1. Ge1 Sn5 (space group F222), -3% biaxial (001) strain at constant perpendicular cell length: PET-OMAD-S (machine-learned potential) strain energy 20.30 meV per atom, direction-averaged in-plane stress σip (positive for tension) -4.636 GPa